{"compound": "Cd2Mg4S5Se", "space_group": "P3m1", "system": "+1.5% shear strain between [11-20] and [0001]", "method": "hybrid DFT (HSE06)", "average electron effective mass [m_e]": 0.26}
{"compound": "C4H6N4O3S2", "space_group": "P-1", "method": "r2SCAN+D3(BJ)", "average electron effective mass [m_e]": 2.93}
{"compound": "Yb2O2S", "space_group": "No. 164", "system": "at 12 GPa", "method": "hybrid DFT (HSE06)", "remark": "doubtful", "average electron effective mass [m_e]": 0.61}
{"compound": "AgZnNbO4", "space_group": "No. 82", "system": "-1.5% biaxial strain in the (001) plane", "method": "DFT (PBEsol)", "average electron effective mass [m_e]": 0.61}
{"compound": "C6H2B2Cl2S4", "space_group": "No. 2", "system": "at 2 GPa", "method": "r2SCAN+D4", "average electron effective mass [m_e]": 1.24}
{"compound": "Sn2H2Cl4", "space_group": "No. 14", "method": "DFT (LDA)", "average electron effective mass [m_e]": 1.58}
{"compound": "ordered Rb0.5Li0.5HBrCl", "space_group": "No. 5", "system": "+2.4% uniaxial strain along [010]", "method": "DFT (PBEsol)", "average electron effective mass [m_e]": 0.41}
{"compound": "CdIn2SiO6", "space_group": "No. 146", "system": "R3 order with 62% unlike pairs", "method": "DFT (r2SCAN)", "average electron effective mass [m_e]": 0.23}
{"compound": "KAgHgS2", "space_group": "C2/m", "method": "DFT (r2SCAN)", "average electron effective mass [m_e]": 0.22}
{"compound": "NaBiPb2O6", "space_group": "No. 12", "method": "DFT (r2SCAN)", "average electron effective mass [m_e]": 0.56}
{"compound": "cassiterite (SnO2)", "system": "-0.75% biaxial strain in the (100) plane", "method": "DFT (LDA)", "average electron effective mass [m_e]": 0.20, "experiment": "unstrained SnO2 (P42/mnm): electron mass 0.3 m_e (density-of-states)"}
{"compound": "CO2-III", "space_group": "No. 64", "method": "rVV10", "average electron effective mass [m_e]": 0.71}
{"compound": "Cd2LuSbO6", "space_group": "No. 12", "system": "on the lattice of Ca2LuSbO6", "method": "DFT (r2SCAN)", "average electron effective mass [m_e]": 0.25}
{"compound": "YBiCu2Te4", "space_group": "No. 10", "method": "mBJ", "average electron effective mass [m_e]": 0.53}
{"compound": "LuTaO4", "space_group": "No. 36", "system": "+1% uniaxial strain along [001]", "method": "DFT (r2SCAN)", "average electron effective mass [m_e]": 1.61}
{"compound": "NaBa2Sr2B3N6", "space_group": "No. 69", "method": "DFT (PBEsol)", "average electron effective mass [m_e]": 0.38}
{"compound": "C6H14N8NiO2", "space_group": "P21/c", "system": "at 2 GPa", "method": "rVV10", "average electron effective mass [m_e]": 1.60}
{"compound": "ordered MgS0.2Se0.2Te0.6", "space_group": "No. 160", "system": "-2.4% uniaxial strain along [1-100]", "method": "DFT (PBEsol)", "average electron effective mass [m_e]": 0.20}
{"compound": "YCl3", "space_group": "Pmmn", "method": "hybrid DFT (HSE06)", "average electron effective mass [m_e]": 1.05}
{"compound": "ordered CaGe2Se1.5S1.5", "space_group": "No. 10", "system": "on the lattice of Ca2Sn4Se3S3", "method": "DFT (r2SCAN)", "average electron effective mass [m_e]": 0.24}
{"compound": "LuScO3", "space_group": "No. 160", "system": "on the lattice of GaScO3", "method": "DFT (PBEsol)", "average electron effective mass [m_e]": 0.78}
{"compound": "LiH3NBr", "space_group": "No. 4", "system": "on the lattice of LiH3NI", "method": "DFT (LDA)", "average electron effective mass [m_e]": 0.46}
{"compound": "MgCd3Zn2S6", "space_group": "P3m1", "system": "-2% biaxial strain in the (11-20) plane", "method": "DFT (r2SCAN)", "average electron effective mass [m_e]": 0.21}
{"compound": "eriochalcite (H4CuO2Cl2)", "method": "r2SCAN+D3(BJ)", "remark": "doubtful", "average electron effective mass [m_e]": 2.54}
{"compound": "InVO4-III", "system": "+2% biaxial strain in the (001) plane", "method": "DFT (PBEsol)", "average electron effective mass [m_e]": 2.08}
{"compound": "RbTlSc2Se4", "space_group": "No. 187", "method": "GAM", "average electron effective mass [m_e]": 1.01}
{"compound": "ordered LiCNSe0.5S0.5", "space_group": "No. 1", "system": "P1 order with 67% unlike pairs", "method": "DFT (r2SCAN)", "remark": "doubtful: the cell isn't fully relaxed", "average electron effective mass [m_e]": 1.39}
{"compound": "Rb4CuAu3O8", "space_group": "Cm", "system": "at 1.5 GPa", "method": "DFT (r2SCAN)", "average electron effective mass [m_e]": 2.38}
{"compound": "davemaoite (CaSiO3)", "space_group": "No. 221", "system": "-2.25% biaxial strain in the (001) plane", "method": "AM05", "average electron effective mass [m_e]": 0.40}
{"compound": "LiAlSe2", "space_group": "No. 122", "method": "TASK", "average electron effective mass [m_e]": 0.40}
{"compound": "rhombohedral perovskite KNbO3", "system": "+1.5% shear strain between [11-20] and [1-100]", "method": "hybrid DFT (HSE06)", "average electron effective mass [m_e]": 0.74}
{"compound": "C10H22Cl4Se2Sn", "space_group": "No. 15", "system": "at 1 GPa", "method": "r2SCAN+rVV10", "remark": "doubtful", "average electron effective mass [m_e]": 4.24}